Calculated properties

Formula; Space group; Case; Functional; Remark; Result
Zr4TaGe3; #140; -; r²SCAN; -; "G-modulus 68 GPa; Young's modulus 176 GPa"
Na3SbO; #2; -; r2SCAN+rVV10; -; mean atomic volume 23.5 Å^3/atom
Cs3YF6; #206; -; HSE06; -; computed bandgap energy 7.18 eV
KFeAs2O7; #14; -; r2SCAN+U; -; "largest local moment 4.03 Bohr magnetons; J_s 0.00 T; energy by which FM order is favored over the best competing order -12 meV per magnetic atom"
CuTcO4; #63; (112) surface; r2SCAN+U+rVV10; -; E_surf 0.42 J m-2
HfZrNi2; #38; -; r²SCAN; -; "r.m.s. velocity on the Fermi surface 4.20 10⁵ m/s; a-axis plasma frequency 3.38 eV; unscreened plasma frequency along b 4.19 eV; c-axis plasma frequency 3.55 eV"
CsScTe2; R-3m; -; HSE06; -; computed bandgap energy 1.53 eV
CuVWO6; R3; -; r2SCAN+U; -; total magnetic moment per atom 0.00 μ_B/atom
W3Mo; #225; (110) surface; r²SCAN; on (110), with the saddle 0.23 eV below the gas; activation barrier E_a for dissociative adsorption of H2O(g) calculated with the r2SCAN functional 0.00 eV
CoIr4Zn2SiB2; #127; -; r²SCAN; -; "calculated density 14.14 g cm⁻³; energy above the lowest-energy combination of other phases 35 meV atom⁻¹; cohesive energy 5.69 eV per atom; total DOS at the Fermi energy 0.15 per eV per atom"
BaRu2P2; #139; -; r²SCAN; -; formation energy per atom -1.08 eV per atom
LiMg2Al9Sb8Te4; #23; -; the study of doping limits (r2SCAN+rVV10, against HSE06's band edges); -; "p-type doping limit relative to the valence band maximum 0.86 eV; CBM energy minus n-type Fermi-level pinning energy 0.65 eV; lesser of the p-type doping limit above E_V and the n-type doping limit below E_C 0.65 eV"
ZrAgH; #129; (101) surface; r²SCAN; -; WF 4.03 eV
AgCu2TaSe4; Pma2; -; r²SCAN; -; formation energy per atom -0.57 eV per atom
Fe6Ga2Al; #12; hydrogen interstitial (H_{i}); r²SCAN; -; "binding energy (BE) of one additional H atom -0.32 eV; change in cell volume induced by one extra hydrogen atom 3.0 Å³; change in the cell's net magnetic moment due to a single hydrogen interstitial 0.05 Bohr magnetons; drop in the cell's total magnetization with one H atom added -0.05 Bohr magnetons"
Ag2MnGaSe4; #82; -; r2SCAN+rVV10; -; mean atomic volume 24.6 Å^3/atom